compound, symmetry, system, functional, defect formation enthalpy ΔHf [eV]
half-Heusler SnPtTi, "F-43m, cubic", "neutral platinum vacancy, 24-site supercell, all Δμ = 0 relative to the elemental phases", PBE, 3.47
Cu3InO2, "R-3m, rhombohedral", "neutral indium vacancy, 24-site supercell, all Δμ = 0 relative to the elemental phases", PBEsol, 0.63